First-principles data

Compound & Symmetry & Case & Method & Remark & Result \\
\hline
VCoGe & Pnma, No. 62 & -2.4% biaxial strain in the (001) plane & HSE06 & - & computed energy gap 0.00 eV \\
ordered Ta$_{1.5}$Nb$_{0.5}$O$_5$ & P1, No. 1 & +3% uniaxial strain along [100] & PBEsol & - & computed energy gap 2.97 eV \\
Hf$_6$C$_2$B & P$\bar{3}$1m, No. 162 & P-31m order with 33% unlike pairs & r2SCAN & - & formation energy -0.63 eV/atom \\
KRuO$_3$ & P2$_1$/c, No. 14 & - & r²SCAN+D3(BJ)-ATM & doubtful: it includes the strain energy of another functional's geometry & formation energy -1.35 eV/atom \\
WMo$_2$Se$_6$ & P$\bar{6}$m2, No. 187 & +1.5% biaxial strain in the (0001) plane & HSE06+D3 & - & lattice strain perpendicular to the (0001) planes -0.537 % \\
MnCoPd$_2$Ni$_8$ & P$\bar{1}$, No. 2 & +2.4% biaxial strain in the (001) plane, other dimensions held & PET-OMat-S (machine-learned potential) & - & strain-induced change in total energy 16.44 meV per atom; mean in-plane normal stress in the tension-positive convention 8.745 GPa \\
ScCu$_2$Zn & Fm$\bar{3}$m, No. 225 & - & LDA (VWN) & - & computed energy gap 0.00 eV \\
MnAl$_2$GeO$_6$ & R3, No. 146 & - & PBEsol & - & average volume per atom 9.4 Å³/atom \\